Simulation summary

We ran DFT-r2SCAN on AuAl2(110) (CaF2 structure) with 1 C_ads per cell (in-plane cell area 153 Å²) (remark: the bare face reconstructs in this cell) and found that its mean Al-C bond length between added atoms and the substrate is 2.08 Å.
When Al-substituted anatase TiO2 with 2 Al on the Ti sublattice and 1 vacancy on the O sublattice per 8 f.u. (lowest arrangement found, (101) film at -2% biaxial strain, space group P-1) is calculated with r²SCAN+rVV10 (remark: not checked against measurements; the anatase cell is partly reconstructed; functionals give different space groups; for one orientation of the dopants), the effective coordination number of Ti is 5.3, the largest displacement of Ti from its ideal site is 0.49 Å and the largest displacement of O from its ideal site is 1.28 Å.
When Ga-site Sc in GaInZnO4 [R3m, #160] (ordered structure, neutral defect, directionally averaged) is calculated with PBEsol (partly with r²SCAN force constants) + T-matrix and Boltzmann transport (remark: the same calculation in r2SCAN missed its lab check; the real, disordered material conducts heat much less well), the lattice thermal conductivity at 300 K (1e17 defects/cm³) is 23.2 W/(m K), the lattice thermal conductivity at 300 K (1e18 defects/cm³) is 23.2 W/(m K), the lattice thermal conductivity at 300 K (1e19 defects/cm³) is 23.2 W/(m K), the lattice thermal conductivity at 300 K (1e20 defects/cm³) is 22.7 W/(m K) and the lattice thermal conductivity at 300 K (1e21 defects/cm³) is 19.8 W/(m K).
We ran r²SCAN+rVV10 on the short-circuited CoSi2/o-HfO2/CoSi2 heterostructure (polar Pca2_1 phase, Si-terminated electrodes, all layers (001)-oriented) (8 cation planes thick, fluorite-type CoSi2 strained to fit the film, abrupt single-domain model, polarization counted from cubic fluorite, planes counted from the interface that the polarization points away from) (remark: not checked against measurements; the electrode is strained by up to 5.6%) and found that its mean cation Bader charge in cation plane 7 is 2.65 e and its mean cation Bader charge in cation plane 8 is 2.31 e.
When the transfer of the cyclo[C(CHCH3)CHCHCHCH] ligand from Rh(cyclo[C(CHCH3)CHCHCHCH])(chd)* to the Rh(111) surface, leaving Rh(chd)* (chd: 1,3-cyclohexadiene) is calculated with harmonic transition-state theory on RPBE//rev-vdW-DF2 (remark: the barrier may be far too high, as the path may not begin at the reactant's lowest pose; the saddle is mainly another motion than the bond's breaking), the log10 of the forward rate constant in s⁻¹ (200 °C) is 5.0, the log10 of the forward rate constant in s⁻¹ (300 °C) is 6.4, the log10 of the forward rate constant in s⁻¹ (400 °C) is 7.4 and the log10 of the backward rate constant in s⁻¹ (300 °C, per site at unit coverages) is -3.9.
When Pca2₁ HfO2 with 6.25% Si on the cation sites ((111) epitaxial film, biaxial strain of +1%, alloy modelled by one Hf30Si2O64 SQS, spatially uniform switching by oxygen transit through the metal planes, via Pbcm) is calculated with DFT (LDA) (remark: the same calculation in r2SCAN+rVV10 missed its lab check; real films switch at far lower fields), the intrinsic coercive field from the path's steepest slope (forward) is 21.5 MV/cm and the intrinsic coercive field from the path's steepest slope (backward) is 22.7 MV/cm.
When the displacement of 2 H2O from [Ni(H2O)6]²⁺(aq) by C5H7O2⁻(aq) to form [Ni(C5H7O2)(H2O)4]⁺(aq) (ligand, in any protonation state: acetylacetonate) is calculated with LC-ωPBE-D3(BJ)/SMD//B3LYP-D4 with no outer waters (remark: the same calculation in ωB97M-V/SMD missed its lab check; the method's mean absolute error on like measurements is 8.8 log units), the log10 of the binding constant at 25 °C is 17.3.
We ran PBEsol + Boltzmann transport with a constant mean free path on Ga2NiLu [Cmcm, #63] (r2SCAN-optimized geometry with lattice parameters a < c < b) (remark: the same calculation in r2SCAN missed its lab check) and found that its ordinary weak-field Hall coefficient at 295 K (negative if electron-like) (field along a) is 2.29 ×10⁻¹⁰ m³/C, its ordinary weak-field Hall coefficient at 295 K (negative if electron-like) (field along b) is 6.47 ×10⁻¹⁰ m³/C, its ordinary weak-field Hall coefficient at 295 K (negative if electron-like) (field along c) is 2.58 ×10⁻¹⁰ m³/C and its ordinary weak-field Hall coefficient at 295 K (negative if electron-like) (averaged over directions) is 3.78 ×10⁻¹⁰ m³/C.